Calculated properties

According to r2SCAN on r2SCAN+rVV10 geometries, a C atom (in a molecule with no bond to the surface; bonded to 2 O and C) of intact adsorbed CF3COOH on amorphous SiO2 surface with Si-CH3 species at an areal density of 4.1 nm⁻² (surface coverage 0.69 nm⁻²) (remark: one small patch, and a learned potential made the glass) has a Bader charge of C (ground state) of 1.75 e.
According to r2SCAN on r2SCAN+rVV10 geometries, a C atom (in C5MoO5; bonded to O and Mo, and to 3 Co of the surface; one of 2 alike) of reacted Mo(CO)6 (split into C5MoO5 (on Co) and CO (on Co)) on bare (0001)-oriented cobalt surface (surface coverage 1.19 nm⁻²) (remark: other products may be lower) has a Bader charge of C (ground state) of 0.41 e, a Bader charge of C (with the core hole, counting its charge) of -0.29 e, an adsorbate's gain of Bader electrons with the core hole (which overstates the charge transfer) of 1.16 and a range of the initial-state C 1s shifts over the like atoms (highest less lowest) of 0.11 eV.
At the r2SCAN on r2SCAN+rVV10 geometries level, a C atom (in C6H19N2Si, which has no bond to the surface; bonded to 3 H and N; C-N 1.46 Å) of reacted SiMe2(NMe2)2 (turned into C6H19N2Si (with H from the slab, with no bond to the surface)) on Ru(0001), with a full layer of H in fcc hollows (coverage 0.99 per nm²) (remark: other products may be lower) shows a Bader charge of C (ground state) of 0.38 e.
At the r2SCAN on r2SCAN+rVV10 geometries level, a C atom (in C5HF6O2, which has no bond to the surface; bonded to H and 2 C) of reacted hexafluoroacetylacetone (enol) (split into C5HF6O2 (with no bond to the surface) and H (on O)) on surface-hydroxylated (0001) α-Al2O3 (areal density of bridging OH = 15.3 nm⁻²) (surface coverage 0.73 nm⁻²) (remark: other products may be lower) shows a Bader charge of C (ground state) of 0.02 e, a Bader charge of C (with the core hole, counting its charge) of -1.24 e and an adsorbate's gain of Bader electrons with the core hole (which overstates the charge transfer) of 0.09.
According to r2SCAN on r2SCAN+rVV10 geometries, a C atom (bonded to H and 2 N; C-N 1.33 Å) of intact adsorbed 1,2,4-triazole on hydroxylated (-111) surface of monoclinic HfO2 with 2.3 terminal and 2.3 bridging OH groups per nm² (surface coverage 0.76 nm⁻²) has a Bader charge of C (ground state) of 1.12 e, a Bader charge of C (with the core hole, counting its charge) of -0.18 e and an adsorbate's gain of Bader electrons with the core hole (which overstates the charge transfer) of 0.13.
According to r2SCAN on r2SCAN+rVV10 geometries, a C atom (bonded to 2 H and 2 C; one of 2 alike) of gaseous tricarbonyl(1,3-cyclohexadiene)ruthenium (Ru(chd)(CO)3) (isolated molecule) has a Bader charge of C (ground state) of 0.06 e and a Bader charge of C (with the core hole, counting its charge) of -1.06 e.
According to r2SCAN on r2SCAN+rVV10 geometries, a C atom (in C2H6N; bonded to 3 H and N; one of 6 alike) of reacted Sn(NMe2)4 (split into C2H6NSn (on Si and Ti), 2 × C2H6N (on Ti) and C2H6N (on Si)) on bare C54-TiSi2(001) (coverage 0.64 per nm²) (remark: the thin slab distorts; the surface is metastable, as it has a lower form; other products may be lower) has a Bader charge of C (ground state) of 0.36 e, a Bader charge of C (with the core hole, counting its charge) of -0.78 e, an adsorbate's gain of Bader electrons with the core hole (which overstates the charge transfer) of 0.53 and a range of the initial-state C 1s shifts over the like atoms (highest less lowest) of 0.60 eV.
At the r2SCAN on r2SCAN+rVV10 geometries level, a C atom (bonded to 3 H and N; one of 10 alike) of gaseous pentakis(dimethylamido)niobium (Nb(NMe2)5) (molecule in vacuo) shows a Bader charge of C (ground state) of 0.35 e, a Bader charge of C (with the core hole, counting its charge) of -0.75 e and a range of the initial-state C 1s shifts over the like atoms (highest less lowest) of 0.30 eV.